{"formula": "O5 Pd1 Zn4", "sg": "P4_2/mmc", "xc": "DD-r²SCANH with spin-orbit coupling", "offset of the lowest direct gap above the band gap computed with DD-r²SCANH [eV]": 0.64}
{"formula": "CuAlSi2P4", "sg": "I-4", "xc": "DD-r²SCANH with spin-orbit coupling", "offset of the lowest direct gap above the band gap computed with DD-r²SCANH [eV]": 0.00}
{"formula": "O13 Sc6 Ti2", "sg": "Amm2", "xc": "DD-r²SCANH", "offset of the lowest direct gap above the band gap computed with DD-r²SCANH [eV]": 0.02}
{"formula": "Al2SiO5", "sg": "Pmmn", "xc": "DD-r²SCANH", "offset of the lowest direct gap above the band gap computed with DD-r²SCANH [eV]": 0.00}
{"formula": "Rb2SnCl2F2", "sg": "Pnma", "xc": "DD-r²SCANH with spin-orbit coupling", "offset of the lowest direct gap above the band gap computed with DD-r²SCANH [eV]": 0.09}
{"formula": "2H-CuGaO2", "sg": "P63/mmc", "xc": "DD-r²SCANH with spin-orbit coupling", "offset of the lowest direct gap above the band gap computed with DD-r²SCANH [eV]": 1.29}
{"formula": "monoclinic GaAlO3", "sg": "C2/m", "xc": "DD-r²SCANH with spin-orbit coupling", "offset of the lowest direct gap above the band gap computed with DD-r²SCANH [eV]": 0.05}
{"formula": "MoTe3O9", "sg": "P31c", "xc": "DD-r²SCANH with spin-orbit coupling", "offset of the lowest direct gap above the band gap computed with DD-r²SCANH [eV]": 0.05}
{"formula": "Al1 B3 Ca1 O7", "sg": "P3m1", "xc": "DD-r²SCANH", "offset of the lowest direct gap above the band gap computed with DD-r²SCANH [eV]": 0.00}
{"formula": "LiMgIn3P4", "sg": "I222", "xc": "DD-r²SCANH with spin-orbit coupling", "offset of the lowest direct gap above the band gap computed with DD-r²SCANH [eV]": 0.00}
{"formula": "Bi2 S3", "sg": "P2_1/m", "xc": "DD-r²SCANH with spin-orbit coupling", "offset of the lowest direct gap above the band gap computed with DD-r²SCANH [eV]": 0.20}
{"formula": "Bi1 Na3 Se3", "sg": "P2_13", "xc": "DD-r²SCANH with spin-orbit coupling", "offset of the lowest direct gap above the band gap computed with DD-r²SCANH [eV]": 0.10}
{"formula": "K2Mg3Te4", "sg": "Pm", "xc": "DD-r²SCANH with spin-orbit coupling", "offset of the lowest direct gap above the band gap computed with DD-r²SCANH [eV]": 0.00}
{"formula": "NaIrSe2", "sg": "P-3m1", "xc": "DD-r²SCANH with spin-orbit coupling", "offset of the lowest direct gap above the band gap computed with DD-r²SCANH [eV]": 0.13}
{"formula": "Ac1 La1 O2 Te1", "sg": "Cmcm", "xc": "DD-r²SCANH with spin-orbit coupling", "offset of the lowest direct gap above the band gap computed with DD-r²SCANH [eV]": 0.10}
{"formula": "defect chalcopyrite MgGa2Se4", "xc": "DD-r²SCANH with spin-orbit coupling", "offset of the lowest direct gap above the band gap computed with DD-r²SCANH [eV]": 0.00}